When an O vacancy near the interface of amorphous HfO2 on amorphous In2O3 (1.7 Å into the amorphous HfO2 from interface 2, at a site bonded to 3 Hf + 1 In) is calculated with DFT-HSE06 (remark: one site in one model; shallow levels aren't counted; a nearby site is lower; a lower state of another sort isn't counted; a lower structure may be missing), the only stable charge state within the gap of amorphous In2O3 is 2 e.